DFT results

According to ωB97M-V//r2SCAN+rVV10, the reaction [C6H6N]* + ZnEt2 → Et* + [C6H6N]ZnEt (ZnEt2 = diethylzinc) at a full inhibitor layer of aniline (bound by aniline + OH* → C6H6N* + H2O; 4.2 per nm²), less one molecule per cell, on a-HfO2 with an OH site density of 6.7 sites/nm² (1.19 nm² of surface per supercell) (remark: not checked against measurements; one patch of a glass that a learned potential made) has an energy of the adsorbed products relative to the separated reactants of 0.06 eV and an overall reaction energy, separated reactants to separated products of 1.23 eV.